Relaxed structures from a DFT study of an ordered alloy with Rh on 1 of 16 Ru sites in Ru (P63/mmc); neutral Ru15Rh cell of symmetry P-6m2, in tension along [0001]

They can include metastable forms, forms that only their symmetry keeps from distorting, and reference structures, such as a clean host or a free molecule. Many lattices were held, and may come from another functional.

The crystal with its guest (Ru15Rh), relaxed in r2SCAN with the lattice free:
{"group": "P-6m2", "cell": {"a": 5.407, "c": 8.529}, "sites": [["Rh", "1a", 0, 0, 0], ["Ru", "1b", 0, 0, 0.5], ["Ru", "2i", "2/3", "1/3", 0.25], ["Ru", "3j", 0.0012, 0.5006, 0], ["Ru", "3k", 0.0004, 0.5002, 0.5], ["Ru", "6n", 0.1668, 0.3336, 0.2516]]}

The crystal with its guest (Ru15Rh), relaxed in r2SCAN with its tensile strain held at 1% and its other strains free:
{"group": "P-6m2", "cell": {"a": 5.395, "c": 8.614}, "sites": [["Rh", "1a", 0, 0, 0], ["Ru", "1b", 0, 0, 0.5], ["Ru", "2i", "2/3", "1/3", 0.2501], ["Ru", "3j", 0.0012, 0.5006, 0], ["Ru", "3k", 0.0004, 0.5002, 0.5], ["Ru", "6n", 0.1668, 0.3337, 0.2517]]}

The crystal with its guest (Ru15Rh), relaxed in r2SCAN with its tensile strain held at 2.5% and its other strains free:
{"group": "P-6m2", "cell": {"a": 5.378, "c": 8.742}, "sites": [["Rh", "1a", 0, 0, 0], ["Ru", "1b", 0, 0, 0.5], ["Ru", "2i", "2/3", "1/3", 0.2502], ["Ru", "3j", 0.001, 0.5005, 0], ["Ru", "3k", 0.0002, 0.5001, 0.5], ["Ru", "6n", 0.1668, 0.3337, 0.2521]]}

The crystal with its guest (Ru15Rh), relaxed in r2SCAN with its tensile strain held at 5% and its other strains free:
{"group": "P-6m2", "cell": {"a": 5.354, "c": 8.955}, "sites": [["Rh", "1a", 0, 0, 0], ["Ru", "1b", 0, 0, 0.5], ["Ru", "2i", "2/3", "1/3", 0.2505], ["Ru", "3j", 0.0009, 0.5004, 0], ["Ru", "3k", 0.5001, 0.0002, 0.5], ["Ru", "6n", 0.1668, 0.3336, 0.2528]]}

The crystal with its guest (Ru15Rh), relaxed in r2SCAN with its tensile strain held at 7.5% and its other strains free:
{"group": "P-6m2", "cell": {"a": 5.336, "c": 9.169}, "sites": [["Rh", "1a", 0, 0, 0], ["Ru", "1b", 0, 0, 0.5], ["Ru", "2i", "2/3", "1/3", 0.2506], ["Ru", "3j", 0.001, 0.5005, 0], ["Ru", "3k", 0.5003, 0.0005, 0.5], ["Ru", "6n", 0.1668, 0.3336, 0.2535]]}

The crystal with its guest (Ru15Rh), relaxed in r2SCAN with its tensile strain held at 8.75% and its other strains free:
{"group": "P-6m2", "cell": {"a": 5.325, "c": 9.275}, "sites": [["Rh", "1e", "2/3", "1/3", 0], ["Ru", "1f", "2/3", "1/3", 0.5], ["Ru", "2h", "1/3", "2/3", 0.2476], ["Ru", "3j", 0.1658, 0.3316, 0], ["Ru", "3k", 0.1671, 0.3343, 0.5], ["Ru", "6n", 0.333, 0.1665, 0.2549]]}

The crystal with its guest (Ru15Rh), relaxed in r2SCAN with its tensile strain held at 12.5% and its other strains free:
{"group": "P-6m2", "cell": {"a": 5.287, "c": 9.595}, "sites": [["Rh", "1a", 0, 0, 0], ["Ru", "1b", 0, 0, 0.5], ["Ru", "2i", "2/3", "1/3", 0.2261], ["Ru", "3j", 0.0057, 0.5028, 0], ["Ru", "3k", 0.5019, 0.0039, 0.5], ["Ru", "6n", 0.1663, 0.3325, 0.2641]]}

The crystal with its guest (Ru15Rh), relaxed in r2SCAN with its tensile strain held at 15% and its other strains free:
{"group": "P-6m2", "cell": {"a": 5.261, "c": 9.808}, "sites": [["Rh", "1a", 0, 0, 0], ["Ru", "1b", 0, 0, 0.5], ["Ru", "2i", "2/3", "1/3", 0.2198], ["Ru", "3j", 0.0056, 0.5028, 0], ["Ru", "3k", 0.5024, 0.0049, 0.5], ["Ru", "6n", 0.1651, 0.3302, 0.2689]]}

The crystal with its guest (Ru15Rh), relaxed in r2SCAN with its tensile strain held at 10% and its other strains free:
{"group": "P-6m2", "cell": {"a": 5.312, "c": 9.382}, "sites": [["Rh", "1a", 0, 0, 0], ["Ru", "1b", 0, 0, 0.5], ["Ru", "2i", "2/3", "1/3", 0.2378], ["Ru", "3j", 0.0034, 0.5017, 0], ["Ru", "3k", 0.5013, 0.0025, 0.5], ["Ru", "6n", 0.1667, 0.3335, 0.2583]]}

The crystal with its guest (Ru15Rh), relaxed in r2SCAN with its tensile strain held at 10.92% and its other strains free:
{"group": "P-6m2", "cell": {"a": 5.303, "c": 9.46}, "sites": [["Rh", "1a", 0, 0, 0], ["Ru", "1b", 0, 0, 0.5], ["Ru", "2i", "2/3", "1/3", 0.2323], ["Ru", "3j", 0.0045, 0.5022, 0], ["Ru", "3k", 0.5015, 0.0031, 0.5], ["Ru", "6n", 0.1664, 0.3328, 0.2607]]}

The crystal with its guest (Ru15Rh), relaxed in PBEsol with the lattice free:
{"group": "P-6m2", "cell": {"a": 5.383, "c": 8.501}, "sites": [["Rh", "1e", "2/3", "1/3", 0], ["Ru", "1f", "2/3", "1/3", 0.5], ["Ru", "2h", "1/3", "2/3", 0.25], ["Ru", "3j", 0.1662, 0.3323, 0], ["Ru", "3k", 0.1665, 0.333, 0.5], ["Ru", "6n", 0.333, 0.1665, 0.2515]]}

The crystal with its guest (Ru15Rh), relaxed in PBEsol with its tensile strain held at 1% and its other strains free:
{"group": "P-6m2", "cell": {"a": 5.37, "c": 8.586}, "sites": [["Rh", "1a", 0, 0, 0], ["Ru", "1b", 0, 0, 0.5], ["Ru", "2i", "2/3", "1/3", 0.2501], ["Ru", "3j", 0.0009, 0.5005, 0], ["Ru", "3k", 0.0003, 0.5001, 0.5], ["Ru", "6n", 0.1668, 0.3337, 0.2516]]}

The crystal with its guest (Ru15Rh), relaxed in PBEsol with its tensile strain held at 2.5% and its other strains free:
{"group": "P-6m2", "cell": {"a": 5.354, "c": 8.713}, "sites": [["Rh", "1a", 0, 0, 0], ["Ru", "1b", 0, 0, 0.5], ["Ru", "2i", "2/3", "1/3", 0.2503], ["Ru", "3j", 0.0008, 0.5004, 0], ["Ru", "3k", 0.0001, 0.5001, 0.5], ["Ru", "6n", 0.1668, 0.3336, 0.2519]]}

The crystal with its guest (Ru15Rh), relaxed in PBEsol with its tensile strain held at 5% and its other strains free:
{"group": "P-6m2", "cell": {"a": 5.33, "c": 8.926}, "sites": [["Rh", "1a", 0, 0, 0], ["Ru", "1b", 0, 0, 0.5], ["Ru", "2i", "2/3", "1/3", 0.2504], ["Ru", "3j", 0.0008, 0.5004, 0], ["Ru", "3k", 0.5001, 0.0001, 0.5], ["Ru", "6n", 0.1668, 0.3336, 0.2523]]}

The crystal with its guest (Ru15Rh), relaxed in PBEsol with its tensile strain held at 7.5% and its other strains free:
{"group": "P-6m2", "cell": {"a": 5.311, "c": 9.138}, "sites": [["Rh", "1a", 0, 0, 0], ["Ru", "1b", 0, 0, 0.5], ["Ru", "2i", "2/3", "1/3", 0.2504], ["Ru", "3j", 0.001, 0.5005, 0], ["Ru", "3k", 0.5002, 0.0003, 0.5], ["Ru", "6n", 0.1669, 0.3337, 0.253]]}

The crystal with its guest (Ru15Rh), relaxed in PBEsol with its tensile strain held at 10% and its other strains free:
{"group": "P-6m2", "cell": {"a": 5.289, "c": 9.351}, "sites": [["Rh", "1e", "2/3", "1/3", 0], ["Ru", "1f", "2/3", "1/3", 0.5], ["Ru", "2h", "1/3", "2/3", 0.2419], ["Ru", "3j", 0.1655, 0.331, 0], ["Ru", "3k", 0.1674, 0.3348, 0.5], ["Ru", "6n", 0.3331, 0.1666, 0.2571]]}

The crystal with its guest (Ru15Rh), relaxed in PBEsol with its tensile strain held at 8.75% and its other strains free:
{"group": "P-6m2", "cell": {"a": 5.301, "c": 9.245}, "sites": [["Rh", "1e", "2/3", "1/3", 0], ["Ru", "1f", "2/3", "1/3", 0.5], ["Ru", "2h", "1/3", "2/3", 0.2474], ["Ru", "3j", 0.1659, 0.3318, 0], ["Ru", "3k", 0.167, 0.3341, 0.5], ["Ru", "6n", 0.3329, 0.1665, 0.2544]]}

The crystal with its guest (Ru15Rh), relaxed in PBEsol with its tensile strain held at 15% and its other strains free:
{"group": "P-6m2", "cell": {"a": 5.238, "c": 9.776}, "sites": [["Rh", "1a", 0, 0, 0], ["Ru", "1b", 0, 0, 0.5], ["Ru", "2i", "2/3", "1/3", 0.2207], ["Ru", "3j", 0.0046, 0.5023, 0], ["Ru", "3k", 0.5016, 0.0032, 0.5], ["Ru", "6n", 0.1655, 0.3311, 0.2671]]}

The crystal with its guest (Ru15Rh), relaxed in PBEsol with its tensile strain held at 12.5% and its other strains free:
{"group": "P-6m2", "cell": {"a": 5.264, "c": 9.563}, "sites": [["Rh", "1a", 0, 0, 0], ["Ru", "1b", 0, 0, 0.5], ["Ru", "2i", "2/3", "1/3", 0.2276], ["Ru", "3j", 0.0043, 0.5021, 0], ["Ru", "3k", 0.5014, 0.0027, 0.5], ["Ru", "6n", 0.1661, 0.3322, 0.2627]]}

The crystal with its guest (Ru15Rh), relaxed in PBEsol with its tensile strain held at 11.19% and its other strains free:
{"group": "P-6m2", "cell": {"a": 5.278, "c": 9.452}, "sites": [["Rh", "1e", "2/3", "1/3", 0], ["Ru", "1f", "2/3", "1/3", 0.5], ["Ru", "2h", "1/3", "2/3", 0.2343], ["Ru", "3j", 0.1649, 0.3297, 0], ["Ru", "3k", 0.1678, 0.3356, 0.5], ["Ru", "6n", 0.3336, 0.1668, 0.2595]]}

The crystal with its guest (Ru15Rh), relaxed in RPBE with the lattice free:
{"group": "P-6m2", "cell": {"a": 5.47, "c": 8.631}, "sites": [["Rh", "1a", 0, 0, 0], ["Ru", "1b", 0, 0, 0.5], ["Ru", "2i", "2/3", "1/3", 0.2501], ["Ru", "3j", 0.0012, 0.5006, 0], ["Ru", "3k", 0.0004, 0.5002, 0.5], ["Ru", "6n", 0.1669, 0.3338, 0.2517]]}

The crystal with its guest (Ru15Rh), relaxed in RPBE with its tensile strain held at 1% and its other strains free:
{"group": "P-6m2", "cell": {"a": 5.458, "c": 8.717}, "sites": [["Rh", "1a", 0, 0, 0], ["Ru", "1b", 0, 0, 0.5], ["Ru", "2i", "2/3", "1/3", 0.2501], ["Ru", "3j", 0.0011, 0.5006, 0], ["Ru", "3k", 0.0003, 0.5001, 0.5], ["Ru", "6n", 0.1669, 0.3338, 0.2518]]}

The crystal with its guest (Ru15Rh), relaxed in RPBE with its tensile strain held at 2.5% and its other strains free:
{"group": "P-6m2", "cell": {"a": 5.441, "c": 8.846}, "sites": [["Rh", "1a", 0, 0, 0], ["Ru", "1b", 0, 0, 0.5], ["Ru", "2i", "2/3", "1/3", 0.2502], ["Ru", "3j", 0.0011, 0.5005, 0], ["Ru", "3k", 0.0001, 0.5001, 0.5], ["Ru", "6n", 0.1669, 0.3338, 0.2521]]}

The crystal with its guest (Ru15Rh), relaxed in RPBE with its tensile strain held at 5% and its other strains free:
{"group": "P-6m2", "cell": {"a": 5.418, "c": 9.062}, "sites": [["Rh", "1a", 0, 0, 0], ["Ru", "1b", 0, 0, 0.5], ["Ru", "2i", "2/3", "1/3", 0.2504], ["Ru", "3j", 0.001, 0.5005, 0], ["Ru", "3k", 0.5001, 0.0002, 0.5], ["Ru", "6n", 0.1669, 0.3338, 0.2527]]}

The crystal with its guest (Ru15Rh), relaxed in RPBE with its tensile strain held at 7.5% and its other strains free:
{"group": "P-6m2", "cell": {"a": 5.4, "c": 9.278}, "sites": [["Rh", "1a", 0, 0, 0], ["Ru", "1b", 0, 0, 0.5], ["Ru", "2i", "2/3", "1/3", 0.2506], ["Ru", "3j", 0.0011, 0.5005, 0], ["Ru", "3k", 0.5002, 0.0005, 0.5], ["Ru", "6n", 0.1669, 0.3337, 0.2535]]}

The crystal with its guest (Ru15Rh), relaxed in RPBE with its tensile strain held at 10% and its other strains free:
{"group": "P-6m2", "cell": {"a": 5.38, "c": 9.494}, "sites": [["Rh", "1a", 0, 0, 0], ["Ru", "1b", 0, 0, 0.5], ["Ru", "2i", "2/3", "1/3", 0.2386], ["Ru", "3j", 0.0034, 0.5017, 0], ["Ru", "3k", 0.5011, 0.0022, 0.5], ["Ru", "6n", 0.1668, 0.3336, 0.2587]]}

The crystal with its guest (Ru15Rh), relaxed in RPBE with its tensile strain held at 8.75% and its other strains free:
{"group": "P-6m2", "cell": {"a": 5.388, "c": 9.386}, "sites": [["Rh", "1a", 0, 0, 0], ["Ru", "1b", 0, 0, 0.5], ["Ru", "2i", "2/3", "1/3", 0.2466], ["Ru", "3j", 0.0019, 0.501, 0], ["Ru", "3k", 0.5005, 0.0009, 0.5], ["Ru", "6n", 0.1669, 0.3338, 0.2558]]}

The crystal with its guest (Ru15Rh), relaxed in RPBE with its tensile strain held at 12.5% and its other strains free:
{"group": "P-6m2", "cell": {"a": 5.353, "c": 9.71}, "sites": [["Rh", "1a", 0, 0, 0], ["Ru", "1b", 0, 0, 0.5], ["Ru", "2i", "2/3", "1/3", 0.2262], ["Ru", "3j", 0.0051, 0.5025, 0], ["Ru", "3k", 0.5018, 0.0036, 0.5], ["Ru", "6n", 0.1661, 0.3323, 0.264]]}

The crystal with its guest (Ru15Rh), relaxed in RPBE with its tensile strain held at 15% and its other strains free:
{"group": "P-6m2", "cell": {"a": 5.325, "c": 9.925}, "sites": [["Rh", "1a", 0, 0, 0], ["Ru", "1b", 0, 0, 0.5], ["Ru", "2i", "2/3", "1/3", 0.2202], ["Ru", "3j", 0.005, 0.5025, 0], ["Ru", "3k", 0.5021, 0.0042, 0.5], ["Ru", "6n", 0.1653, 0.3305, 0.2689]]}

The crystal with its guest (Ru15Rh), relaxed in RPBE with its tensile strain held at 11.11% and its other strains free:
{"group": "P-6m2", "cell": {"a": 5.366, "c": 9.59}, "sites": [["Rh", "1a", 0, 0, 0], ["Ru", "1b", 0, 0, 0.5], ["Ru", "2i", "2/3", "1/3", 0.232], ["Ru", "3j", 0.004, 0.502, 0], ["Ru", "3k", 0.5015, 0.0029, 0.5], ["Ru", "6n", 0.1664, 0.3328, 0.261]]}
